Computed values

1. AlMe2Cl adsorbed on bare rutile GeO2(110), molecular adsorbate, areal density 0.93 nm⁻²: r2SCAN+rVV10 (remark: not checked against measurements; depends on the slab's thickness; counts from the monomer, though the vapour can be largely dimers; at best metastable, as a reacted form is lower in r2SCAN+rVV10) E_slab+ads − E_slab − E_ads,free -2.38 eV
2. nitrogen vacancy near the Si4O5N2/Si(001) interface, at a depth of 0.1 Å in amorphous Si4O5N2 from interface 2, 3-fold coordinated by Si: TASK (remark: one site in one model; the defect moves or rebonds away from this site; includes a wider rearrangement of the stack; the same calculation in HSE06 missed its lab check) energy of the +1/-1 charge transition level above the valence-band maximum of silicon 0.61 eV
3. Cu monomer on Ru(0001) with a quarter of the first-layer atoms replaced by Si: transition-state theory on r2SCAN+rVV10 with PBEsol's prefactor (remark: not checked against measurements; the slab's magnetism may be an artefact; the added element's arrangement is assumed) surface-diffusion hop rate per path, lowest-barrier direction, 25 °C 2.5e+09 s⁻¹, surface-diffusion hop rate per path, lowest-barrier direction, 100 °C 9.6e+09 s⁻¹, surface-diffusion hop rate per path, lowest-barrier direction, 250 °C 4.5e+10 s⁻¹
4. gas-phase reaction RhCp(vtms)(CO) → RhCp(CO) + SiMe3(vinyl), vtms: vinyltrimethylsilane: a collision-limit estimate on ωB97M(2)//PBE0-D3(BJ) (remark: not checked against measurements; a ground state's spin is unsure) log10 of an upper bound on the high-pressure rate constant in s⁻¹ at 200 °C -3.9, log10 of an upper bound on the high-pressure rate constant in s⁻¹ at 300 °C 0.3, log10 of an upper bound on the high-pressure rate constant in s⁻¹ at 400 °C 3.3
5. dissociation of Al(CH3CH(CH2)CH3)2F* into Al(CH3CH(CH2)CH3)F* and CH3CH(CH2)CH3* on Al-terminated γ-TiAl(110): harmonic transition-state theory on rev-vdW-DF2 (remark: this method missed its lab check on barriers) log10(k_f/s⁻¹) at 200 °C 11.3, log10(k_f/s⁻¹) at 300 °C 11.6, log10(k_f/s⁻¹) at 400 °C 11.8, log10 of the reverse rate coefficient in s⁻¹ per surface site at 300 °C, for unit coverages of the reacting species 10.6, log10 γ at 300 °C, γ = reaction probability per gas-surface collision 0.0
6. gaseous Ti(NMe2)(OH)3, name: (dimethylamido)trihydroxotitanium: binary-encounter-Bethe (BEB) theory on Hartree-Fock orbitals with an ωB97M-V threshold (remark: not checked against measurements; Hartree-Fock's electronic state may differ from DFT's) σ_ion (total, electron impact, 10 eV) 0.272 Å², σ_ion (total, electron impact, 12 eV) 0.601 Å², σ_ion (total, electron impact, 15 eV) 1.54 Å², σ_ion (total, electron impact, 20 eV) 4.60 Å², σ_ion (total, electron impact, 30 eV) 9.66 Å², σ_ion (total, electron impact, 50 eV) 14.3 Å²
7. unsupported (001) nanosheet comprising 8 cationic layers of orthorhombic Pca21-HfO2, polarization along c, 1 F⁻ adsorbed on the positive surface and 1 O replaced by F on the negative surface per 26 Å² cell: r2SCAN+rVV10 (remark: not checked against measurements) mean bond length in cation plane 7 from the P+ surface 2.133 Å, mean bond length in cation plane 8 from the P+ surface 2.086 Å
8. cleavage of the Ge–H bond in the SiGe cluster model Ge(SiH3)2(OH)-H by aqueous F⁻, 1 M etchant, 3 more waters treated explicitly, associative channel: ωB97M-V/C-PCM//B3LYP-D4 (remark: this method missed its lab check; ωB97M-V's barriers for Ge and SiGe are far above those from measured etch rates) Δ‡G at 25 °C (greatest increase from the reactants or any preceding local minimum) 134.5 kJ mol⁻¹, per-bond log10 TST rate (rate in s⁻¹) for 1 M etchant at T = 25 °C -10.8
9. rutile TiO2 with 6 Hf for Ti in 8 formula units, one quasi-random cell, stress-free, space group Cm, the ideal rutile cell's axes a ≤ b: r2SCAN+rVV10 (remark: not checked against measurements; undoped rutile TiO2 comes out much too soft; includes local shifts around the defects) mean polar displacement Δ_Ti along a 0.090 Å, average polar shift of Ti in the b direction 0.090 Å, average polar displacement of Ti along c 0.008 Å
10. N on O's site in amorphous In-Ga-Zn oxide (In:Ga:Zn = 1:4:1), mean over sites: HISS (remark: a learned potential made the glass; not checked against measurements, and a related check on crystals missed) (1+/1-) transition level below the conduction band 1.48 eV, (1+/1-) transition level above the valence band 2.44 eV
11. sapphire (Al2O3), Au interstitial (Au_{i}), spin magnetic moments of 1 and 0 μB in charge states +2 and +1, respectively: r²SCAN (remark: the same atoms are lower as another defect; it has rearranged away from the named sites; such energies were too low in their lab check) vertical emission energy for recombination of a conduction band electron with the defect in charge state +2 3.39 eV, vertical photoionization energy for electron emission from charge state +1 6.17 eV, vertical photoluminescence energy for hole capture at charge +1 0.98 eV, vertical valence-band-to-defect transition energy, initial charge +2 3.76 eV
12. Si-terminated bare CoSi2(111) surface (outermost trilayer Si-Co-Si), C atom (bonded to 3 H and N; one of 8 alike) of intact adsorbed Ti(NMe2)4, adsorbate coverage of 0.91 per nm²: r2SCAN+rVV10 bond distance R(C–H) 1.09 Å, bond distance R(C–N) 1.48 Å, height z (z = 0 at the top heavy atom of the adsorbate-free surface) 2.5 Å
13. the 180° domain wall on (110) in polar orthorhombic (Pca21) ZrO2, with the tetragonal pattern kept and the polar layers in register: HSE06 on r2SCAN+rVV10 geometries (remark: not checked against measurements) computed energy band gap (of a single domain, on the supercell's k-mesh) 5.57 eV, computed energy band gap (with the walls, on the supercell's k-mesh) 5.58 eV, VBM energy measured from the VBM of a single domain 0.01 eV, conduction band minimum relative to that of a single domain 0.02 eV
14. α-quartz O2Si [P3_221, No. 154], Cr-on-Si substitution (Cr_{Si}), charge +1, spin 1/2, about C2 symmetry, nucleus: O with 1 Si at 1.67 Å and 1 Cr at 1.68 Å, 1.68 Å from the atom with the most spin, mean of 2 alike: DD-PBE0 on HSE06 geometries ¹⁷O A_iso 1.55 MHz, ¹⁷O anisotropic HFCC A_aniso (A∥ = A_iso + 2A_aniso) -11.8 MHz, eQV_zz/h at the ¹⁷O nucleus -4.64 MHz, N↑ − N↓ in the atom's Voronoi cell 0.008 electrons
15. gas-phase dissociative ionization e⁻ + Si(NMe2)3(OiPr) → Si(NMe2)2(OiPr) + NMe2⁺ + 2 e⁻: PBE0-D3(BJ)//ωB97X-D3(BJ) (remark: not checked against measurements; a ground state's spin is unsure; the ion is taken intact, though it has a lower isomer) thermochemical threshold E_th(0 K) 12.74 eV
16. second transition state in the aqueous cleavage of the Hf-O bond of Hf(OH)3-OTi(OH)3 (a cluster model of doped or mixed HfO2) by H3PO4, 3 further explicit waters, etchant at 1 mol/L, a path on which the metal first binds the new group; at this point: 2 H transfers: ωB97M-V/SMD//B3LYP-D4 Wiberg bond index of the Hf–O bond to the leaving group 0.71, intrinsic atomic orbital (IAO) charge on the Hf center 1.74 e, leaving O atom charge (IAO) -0.84 e